First-principles data

When grain boundary diffusion of Ag along the Σ5 (310)[001] symmetric tilt grain boundary in fcc Rh is calculated with r2SCAN meta-GGA (remark: this method missed its lab check; may depend on the cell's width), the Em(Ag_i) along [001], interstitial or interstitialcy is 1.05 eV and the Em(Ag_i) along [13̄0], interstitial or interstitialcy is 1.17 eV. When Ag diffusion along the coincidence interface of Cu(111) with Ti(0001) (matched at 4:3 surface cells, rotated by 30°, Ti strained by -0.6% and -0.6%) is calculated with DFT (PBEsol) (remark: the same calculation in r2SCAN missed its lab check; an idealized interface; may depend on the cell's width), the Em(Ag_i) along [1̄01], interstitial or interstitialcy is 1.14 eV and the Em(Ag_i) along [12̄1], interstitial or interstitialcy is 1.14 eV.